DFT results

crystal, case, method, remark, isotropic HFCC of ⁸⁹Y [MHz], Y-89 axial HFCC b (A∥ = a_iso + 2b) [MHz]
C-type Y2O3, "N incorporated on the O sublattice paired with a H interstitial, charge +1, spin 1/2, about C1 symmetry, nucleus: Y with 5 O at 2.19 to 2.29 Å, 1 H at 2.43 Å and 1 N at 2.44 Å, 2.44 Å from the atom with the most spin", HSE06 hybrid DFT, this charge is never the stable one; the isotropic part lacks core polarization, -19.1, -7.88